crystal; symmetry; case; functional; remark; result
Nb; Im-3m; Au on Nb's site at the top of the slip by 1/2[1-11] on (110); RPBE on r²SCAN geometries; not checked against measurements; "segregation energy at the site closest to the fault plane (negative = bound) 0.170 eV; segregation energy at the lowest-energy site near the fault (negative = bound) 0.069 eV"
Al; Fm-3m; Bi on Al's site at the intrinsic stacking fault on (111); r²SCAN (VASP); not checked against measurements; segregation energy at the site closest to the fault plane (negative = bound) -0.154 eV
Ir; Fm-3m, no. 225; Fe replacing Ir at the peak of the γ-surface path for a 1/6[11-2] displacement on (111); PBEsol on r²SCAN geometries; not checked against measurements; segregation energy at the site closest to the fault plane (negative = bound) -0.059 eV
Al3Sc; Pm-3m, no. 221; Co substituting for Al at the (111) superlattice intrinsic stacking fault (SISF), with a shift of 1/3[-1-12]; RPBE on r²SCAN geometries; "not checked against measurements; this method finds another magnetic state"; segregation energy at the site closest to the fault plane (negative = bound) -0.255 eV
SiC; P6_3mc, no. 186; substitutional Bi on the Si site at the (4,1) stacking fault on the (0001) plane, 4H polytype, Zhdanov numbers counted towards the Si face, charge +1; PBEsol on rescaled r²SCAN geometries (VASP); "not checked against measurements; uncertain by about 0.005 eV from the potential step across the fault"; "segregation energy (on the site nearest the fault plane, negative if bound, from the bulk's hexagonal site, from the side of the polar fault on which the guest's energy is lower) 0.134 eV; segregation energy (on the lowest site near the fault, negative if bound, from the bulk's hexagonal site, from the side of the polar fault on which the guest's energy is lower) 0.063 eV"
Zr; P6_3/mmc, no. 194; Sn_Zr at the (0001) I2 stacking fault; r2SCAN; not checked against measurements; segregation energy at the site closest to the fault plane (negative = bound) -0.377 eV
W; Im-3m, no. 229; Be replacing W at the peak of the γ-surface path for a 1/2[1-11] displacement on (110); r2SCAN; "not checked against measurements; the reference site may not be converged"; "segregation energy at the site closest to the fault plane (negative = bound) -0.765 eV; Δγ per 1% of sites (dilute random solution estimate) -34.7 mJ/m²"
TiSi2; Fddd, no. 70; substitutional Cr on the Ti site at a stacking fault on the (001) plane, with a shift of 1/4[110], axes b < a < c; RPBE on r²SCAN geometries; not checked against measurements; "segregation energy at the site closest to the fault plane (negative = bound) -0.035 eV; segregation energy at the lowest-energy site near the fault (negative = bound) -0.054 eV"
Mo; Im-3m; Nb on Mo's site at the top of the slip by 1/2[1-11] on (110); r2SCAN; not checked against measurements; "segregation energy at the site closest to the fault plane (negative = bound) -0.032 eV; Δγ per 1% of sites (dilute random solution estimate) 2.6 mJ/m²"
GaN; P6_3mc, no. 186; Li_i at the (0001) ESF, charge +1; HSE06 on r²SCAN geometries; not checked against measurements; energy of segregation from the guest's lower-energy side of the polar fault to its preferred site within or next to the fault (negative when bound) -0.277 eV
AlAs; F-43m, no. 216; Tl_Al at the (111) intrinsic stacking fault, charge 0; PBEsol on r²SCAN geometries; not checked against measurements; "segregation energy at the site closest to the fault plane (negative = bound) -0.006 eV; segregation energy at the lowest-energy site near the fault (negative = bound) -0.017 eV"
single F-for-Si substitution 3.1 Å beneath the terminating Ni layer of δ-Ni2Si(100); -; axes b < a < c; rev-vdW-DF2; this method missed its lab check on pure metals; solute segregation energy (zero at the corresponding site 3.5 Å deep, negative where this site is more stable) 0.17 eV